Simulation summary

compound; case; theory; remark; ⁶⁷Zn Fermi contact coupling constant [MHz]; ⁶⁷Zn hyperfine coupling Axx (smallest-magnitude principal value) [MHz]; ⁶⁷Zn HFC tensor principal value of intermediate magnitude [MHz]; largest-magnitude ⁶⁷Zn A-tensor principal component [MHz]
amorphous In-Ga-Zn oxide (In:Ga:Zn = 1:3:6); "Zn atom (neighbours O at 2.00, 2.02, 2.03, 2.10 and 2.29 Å; H at 1.79 Å; nearest metal Ga at 2.87 Å; 1.79 Å from the defect) at interstitial H (charge 0; as H on metal; nearest metals Zn at 1.8 Å, Ga at 2.8 Å, Zn at 2.9 Å, Zn at 3.0 Å and Zn at 3.2 Å)"; HSE06 on r²SCAN geometries; "a learned potential made the glass; the structure isn't a minimum in HSE06; the isotropic part lacks core polarization; this form is never the stable one in HSE06"; -7.7; 14.1; -15.5; -21.6
low-density amorphous structure of InGaZnO4 at 4.75 grams per cubic centimetre; "Zn atom (neighbours O at 1.89, 1.92, 1.99 and 2.14 Å; nearest metal Zn at 2.73 Å; 2.5 Å from the defect) at an O vacancy holding two H (charge +1; as two H on metals; the missing O was bonded to 1 In and 3 Zn; nearest metals Zn at 1.8 Å, In at 2.0 Å, Zn at 2.1 Å, Zn at 3.0 Å and Zn at 3.1 Å)"; HSE06 on r²SCAN geometries; "a learned potential made the glass; the structure isn't a minimum in HSE06; the isotropic part lacks core polarization; this form is never the stable one in HSE06"; -9.3; -8.4; -9.2; -10.2
amorphous In-Zn oxide (In:Zn = 1:5); "Zn atom (neighbours O at 1.91, 1.95 and 2.02 Å; nearest metal Zn at 2.66 Å; 2.32 Å from the defect) at an O vacancy (charge +1; the missing O was bonded to 1 In and 3 Zn; nearest metals Zn at 1.3 Å, Zn at 1.7 Å, Zn at 2.3 Å, In at 2.6 Å and Zn at 3.3 Å)"; LAK on r²SCAN geometries; "not checked against measurements; a learned potential made the glass; it may ionize in a larger cell; the isotropic part lacks core polarization; this form is never the stable one in HSE06"; 5.6; 3.8; 5.3; 7.8
amorphous In-Zn oxide (In:Zn = 1:2); "Zn atom (neighbours O at 1.95, 1.97, 2.02 and 2.03 Å; H at 1.68 Å; nearest metal Zn at 2.84 Å; 1.68 Å from the defect) at interstitial H (charge 0; as H on metal; nearest metals Zn at 1.7 Å, In at 2.4 Å, Zn at 2.8 Å, In at 2.9 Å and Zn at 3.1 Å)"; HSE06 on r²SCAN geometries; "a learned potential made the glass; the structure isn't a minimum in HSE06; the isotropic part lacks core polarization; this form is never the stable one in HSE06"; -68.1; -44.5; -71.6; -88.3
amorphous Ga-Zn oxide (Ga:Zn = 1:5); "Zn atom (neighbours O at 1.86, 1.88 and 1.92 Å; nearest metal Ga at 2.72 Å; 2.29 Å from the defect) at an O vacancy (charge +1; the missing O was bonded to 1 Ga and 3 Zn; nearest metals Ga at 1.8 Å, Zn at 2.3 Å, Zn at 2.3 Å, Zn at 2.4 Å and Zn at 3.5 Å)"; LAK on r²SCAN geometries; "not checked against measurements; a learned potential made the glass; the isotropic part lacks core polarization; this form is never the stable one in HSE06"; -9.5; -2.8; -12.4; -13.2
amorphous In-Ga-Zn oxide (In:Ga:Zn = 5:1:6); "Zn atom (neighbours O at 1.90, 1.92 and 1.94 Å; nearest metal Ga at 2.69 Å; 5.12 Å from the defect) at an O vacancy holding one H (charge 0; as H on metal; the missing O was bonded to 3 In and 1 Ga; nearest metals In at 2.2 Å, Ga at 2.5 Å, In at 2.7 Å, In at 2.9 Å and Zn at 3.4 Å)"; DFT-r2SCAN; "not checked against measurements; a learned potential made the glass; it may ionize in a larger cell; the isotropic part lacks core polarization; this form is never the stable one in HSE06"; 136; 124; 127; 157
a-InGaZnO (In:Ga:Zn = 1:1:4); "Zn atom (neighbours O at 1.90, 1.93 and 2.01 Å; nearest metal Zn at 2.75 Å; 1.76 Å from the defect) at an O vacancy (charge +1; the missing O was bonded to 1 In and 2 Zn; nearest metals Zn at 1.8 Å, In at 1.9 Å, Zn at 1.9 Å, Zn at 2.9 Å and In at 3.0 Å)"; HSE06 on r²SCAN geometries; "not checked against measurements; a learned potential made the glass; the isotropic part lacks core polarization; this form is never the stable one in HSE06"; 91.0; 82.0; 83.0; 108
a-In-Zn-O (cation ratio In:Zn = 1:3); "Zn atom (neighbours O at 1.90, 1.96 and 1.97 Å; nearest metal Zn at 2.73 Å; 3.1 Å from the defect) at an O vacancy holding one H (charge 0; as H on metal; the missing O was bonded to 2 In and 2 Zn; nearest metals Zn at 2.0 Å, In at 2.1 Å, In at 2.4 Å, Zn at 3.0 Å and Zn at 3.1 Å)"; LAK on r²SCAN geometries; "not checked against measurements; a learned potential made the glass; the isotropic part lacks core polarization; this form is never the stable one in HSE06"; 15.0; 3.9; 10.8; 30.4
a-Ga-Zn-O (cation ratio Ga:Zn = 1:1); "Zn atom (neighbours O at 1.87, 1.96, 2.01 and 2.07 Å; nearest metal Ga at 2.76 Å; 3.25 Å from the defect) at interstitial H (charge 0; as H on metal; nearest metals Zn at 1.8 Å, Zn at 1.9 Å, Zn at 3.0 Å, Ga at 3.2 Å and Zn at 3.3 Å)"; LAK on r²SCAN geometries; "a learned potential made the glass; the structure isn't a minimum in HSE06; the isotropic part lacks core polarization; this form is never the stable one in HSE06"; -5.7; -4.4; -5.6; -7.0
amorphous In-Ga-Zn oxide (In:Ga:Zn = 1:3:2); "Zn atom (neighbours O at 1.90, 1.96, 2.02, 2.10 and 2.13 Å; nearest metal Ga at 2.73 Å; 3.67 Å from the defect) at interstitial H (charge 0; as H on metal; nearest metals Zn at 1.6 Å, In at 2.2 Å, Ga at 2.5 Å, Ga at 3.1 Å and Ga at 3.2 Å)"; LAK on r²SCAN geometries; "a learned potential made the glass; the structure isn't a minimum in HSE06; the isotropic part lacks core polarization; this form is never the stable one in HSE06"; -29.0; -12.1; -31.8; -43.2
a-InGaZnO (In:Ga:Zn = 2:1:2); "Zn atom (neighbours O at 1.98, 2.01, 2.06 and 2.11 Å; nearest metal In at 2.97 Å; 2.02 Å from the defect) at an O vacancy (charge +1; the missing O was bonded to 2 Ga and 1 Zn; nearest metals Ga at 1.7 Å, Zn at 2.0 Å, Ga at 2.3 Å, Zn at 3.0 Å and In at 3.1 Å)"; DFT-r2SCAN; "not checked against measurements; a learned potential made the glass; it may ionize in a larger cell; the isotropic part lacks core polarization; this form is never the stable one in HSE06"; 21.3; 17.5; 19.0; 27.4
a-Ga-Zn-O (cation ratio Ga:Zn = 1:2); "Zn atom (neighbours O at 1.91, 1.98 and 2.11 Å; nearest metal Ga at 3.05 Å; 2.01 Å from the defect) at an O vacancy (charge +1; the missing O was bonded to 1 Ga and 2 Zn; nearest metals Ga at 1.7 Å, Zn at 2.0 Å, Zn at 2.3 Å, Ga at 3.2 Å and Ga at 3.5 Å)"; HSE06 on r²SCAN geometries; "not checked against measurements; a learned potential made the glass; the isotropic part lacks core polarization; this form is never the stable one in HSE06"; 125; 118; 120; 137
a-Ga-Zn-O (cation ratio Ga:Zn = 5:1); "Zn atom (neighbours O at 1.99, 2.03, 2.21 and 2.42 Å; H at 1.82 Å; nearest metal Ga at 3.00 Å; 1.82 Å from the defect) at an O vacancy holding one H (charge 0; as H on metal; the missing O was bonded to 2 Ga and 1 Zn; nearest metals Ga at 1.9 Å, Ga at 2.0 Å, Zn at 2.3 Å, Ga at 3.2 Å and Ga at 3.3 Å)"; DFT-r2SCAN; "not checked against measurements; a learned potential made the glass; it may ionize in a larger cell; the isotropic part lacks core polarization; this form is never the stable one in HSE06"; 26.4; 24.5; 25.4; 29.3
amorphous In-Ga-Zn oxide (In:Ga:Zn = 1:1:2); "Zn atom (neighbours O at 1.94, 1.95 and 1.99 Å; nearest metal Ga at 2.94 Å; 1.75 Å from the defect) with the most spin in its sphere at an O vacancy (charge +1; the missing O was bonded to 1 In and 2 Zn; nearest metals Zn at 1.7 Å, Zn at 2.2 Å, In at 2.2 Å, Zn at 2.8 Å and In at 3.2 Å)"; DFT-r2SCAN; "not checked against measurements; a learned potential made the glass; it may ionize in a larger cell; the isotropic part lacks core polarization; this form is never the stable one in HSE06"; 286; 277; 279; 301
a-InGaZnO (In:Ga:Zn = 5:1:3); "Zn atom (neighbours O at 1.91, 1.98, 1.99 and 2.32 Å; nearest metal Ga at 2.91 Å; 4.74 Å from the defect) at an O vacancy holding one H (charge 0; as H on metal; the missing O was bonded to 2 In, 1 Ga and 1 Zn; nearest metals In at 2.0 Å, In at 2.0 Å, In at 2.6 Å, In at 3.3 Å and Ga at 3.5 Å)"; LAK on r²SCAN geometries; "not checked against measurements; a learned potential made the glass; the structure isn't a minimum in HSE06; it may ionize in a larger cell; the isotropic part lacks core polarization; this form is never the stable one in HSE06"; 38.1; 37.5; 37.5; 39.3